Calculated properties

With DFT (r2SCAN), we obtain for Sr4Sn5Si2 [P2/m] a bare plasma frequency ωpl of 3.00 eV, a Fermi-surface rms average of vF of 4.85 ×10⁵ m/s, a ρλ of 28.3 ×10⁻¹⁶ Ω m², a minimum plasma frequency of 2.64 eV, a ħω_p (max) of 3.38 eV and a ρλ product along the best axis of 25.0 ×10⁻¹⁶ Ω m².
Calculations on Nb3Mo4 [I4/mmm] with DFT (r2SCAN) yield a bare plasma frequency ωpl of 7.37 eV, a Fermi-surface rms average of vF of 7.93 ×10⁵ m/s, a ρλ of 7.65 ×10⁻¹⁶ Ω m², a minimum plasma frequency of 6.83 eV, a ħω_p (max) of 7.62 eV and a ρλ product along the best axis of 7.17 ×10⁻¹⁶ Ω m².
With DFT (r2SCAN), we obtain for Ba2Mg12Al7 [P-3] a bare plasma frequency ωpl of 3.27 eV, a Fermi-surface rms average of vF of 4.62 ×10⁵ m/s, a ρλ of 23.0 ×10⁻¹⁶ Ω m², a minimum plasma frequency of 2.82 eV, a ħω_p (max) of 4.02 eV and a ρλ product along the best axis of 16.0 ×10⁻¹⁶ Ω m².
With DFT (r2SCAN), we obtain for InZr5S8 [Cm] a bare plasma frequency ωpl of 1.74 eV, a Fermi-surface rms average of vF of 2.18 ×10⁵ m/s, a ρλ of 38.8 ×10⁻¹⁶ Ω m², a minimum plasma frequency of 0.98 eV, a ħω_p (max) of 2.51 eV and a ρλ product along the best axis of 20.3 ×10⁻¹⁶ Ω m².
With DFT (r2SCAN), we obtain for YPd6Ga4 [P-6m2] a bare plasma frequency ωpl of 4.12 eV, a Fermi-surface rms average of vF of 4.58 ×10⁵ m/s, a ρλ of 14.8 ×10⁻¹⁶ Ω m², a minimum plasma frequency of 3.96 eV, a ħω_p (max) of 4.42 eV and a ρλ product along the best axis of 13.4 ×10⁻¹⁶ Ω m².
With DFT (r2SCAN), we obtain for Ca2Pt2Ag [Immm] a bare plasma frequency ωpl of 4.55 eV, a Fermi-surface rms average of vF of 7.31 ×10⁵ m/s, a ρλ of 18.8 ×10⁻¹⁶ Ω m², a minimum plasma frequency of 3.76 eV, a ħω_p (max) of 5.52 eV and a ρλ product along the best axis of 13.9 ×10⁻¹⁶ Ω m².
With DFT (r2SCAN), we obtain for Pd12Cu6Sb [R-3] a bare plasma frequency ωpl of 3.67 eV, a Fermi-surface rms average of vF of 3.47 ×10⁵ m/s, a ρλ of 14.7 ×10⁻¹⁶ Ω m², a minimum plasma frequency of 3.48 eV, a ħω_p (max) of 4.04 eV and a ρλ product along the best axis of 12.3 ×10⁻¹⁶ Ω m².
Calculations on VW2Mo [P4/mmm] with DFT (r2SCAN) yield a bare plasma frequency ωpl of 6.56 eV, a Fermi-surface rms average of vF of 8.47 ×10⁵ m/s, a ρλ of 10.4 ×10⁻¹⁶ Ω m², a minimum plasma frequency of 6.46 eV, a ħω_p (max) of 6.74 eV and a ρλ product along the best axis of 9.98 ×10⁻¹⁶ Ω m².